1. Ag2HgGeTe4 [I-4, tetragonal]: PBEsol (remark: without LO-TO splitting) top zone-centre optical mode 206 cm⁻¹